Simulation summary

r²SCAN+rVV10 run on (0001) surface of AlN with three quarters of the outermost aluminum atoms bonded to NH2 and the remainder to NH3, band of the scissor of NH2 bonded to Al (the lower in wavenumber of 2 such; 6 modes per cell), in-plane cell area of 1.0 nm² (remark: the slab has an unscreened polarization field) finished: lowest harmonic frequency in the band = 1482 cm-1, maximum harmonic wavenumber among the band's modes = 1517 cm-1
B3LYP-D4/C-PCM with no outer waters run on aqueous [Ru(HO2)(OH)3(H2O)2], octahedral, triplet, ligand bound by 1 O, protonated at O; ligand, in any protonation state: peroxide finished: harmonic wavenumber of the highest-frequency mode = 3796 cm-1